Computed values

crystal	system	theory	remark	¹⁷O QCC (C_Q) [MHz]
underdense amorphous InGaZnO4 of density 4.75 g/cm³	O atom (bonded to 1 In and 2 Zn at 1.86 to 2.12 Å), defect-free, quenched sample 1	r2SCAN with semicore states	such values missed their lab check; a learned potential made the glass	5.88